First-principles data

[r²SCAN+rVV10] Fm-3m SrF2(111) on P42/mnm MoO2(001) (remark: an idealized interface; this method failed its lab check): inverse areal capacitance of the interface with ions held fixed = 3.7 m²/F, excess equivalent oxide thickness Δt_eq at fixed ionic positions = 1.3 angstrom
[r²SCAN+rVV10] LaOBr (001) grown on RuAl (100) (remark: an idealized interface; this method failed its lab check): inverse areal capacitance of the interface with ions held fixed = -3.1 m²/F, excess equivalent oxide thickness Δt_eq at fixed ionic positions = -1.1 angstrom
[r²SCAN+rVV10] cubic La2O3 (110) grown on Ir (100) (remark: an idealized interface; this method failed its lab check): inverse areal capacitance of the interface with ions held fixed = -0.8 m²/F, excess equivalent oxide thickness Δt_eq at fixed ionic positions = -0.3 angstrom
[r²SCAN+rVV10] P-1 HfZrO4(101) on Fm-3m Ag(110) (remark: an idealized interface; this method failed its lab check): inverse areal capacitance of the interface with ions held fixed = 2.1 m²/F, excess equivalent oxide thickness Δt_eq at fixed ionic positions = 0.7 angstrom